DFT results

Crystal	Symmetry	Functional	Remark	Result
CuCdAlTe3	Cm	r2SCAN+rVV10 and r2SCAN	signs depend on the cell's orientation	piezoelectric stress coefficient e31 0.01 C m⁻²; piezoelectric stress coefficient e32 0.02 C m⁻²; piezoelectric stress coefficient e33 0.03 C m⁻²; piezoelectric stress coefficient e35 -0.01 C m⁻²
GaPTeSe3	P1	r2SCAN+rVV10 and r2SCAN	signs depend on the cell's orientation	piezoelectric stress coefficient e31 -0.01 C m⁻²; piezoelectric stress coefficient e32 0.03 C m⁻²; piezoelectric stress coefficient e33 0.03 C m⁻²; piezoelectric stress coefficient e34 0.07 C m⁻²; piezoelectric stress coefficient e35 0.07 C m⁻²; piezoelectric stress coefficient e36 -0.07 C m⁻²